Within HSE06, La6IrO12 in R-3 (+2.4% [0001] uniaxial strain) (remark: without LO-TO splitting) is found to have a highest-frequency Γ mode without LO–TO splitting of 690 1/cm.